First-principles data

| compound | symmetry | system | method | remark | activation energy for Ru-vacancy-mediated diffusion at equilibrium under Ru-rich conditions, referenced to the most stable site [eV] | activation energy for Ru-vacancy-mediated diffusion at equilibrium under Al-rich conditions, referenced to the most stable site [eV] |
|---|---|---|---|---|---|---|
| ruthenium aluminide (RuAl) | Pm-3m, no. 221 | Ni impurity, chemical-potential range limited by precipitation of the pure elements or by vacancies forming spontaneously, without other compounds as competing phases | optB86b-vdW on r2SCAN geometries | the same calculation in r2SCAN missed its lab check | 3.86 | 2.61 |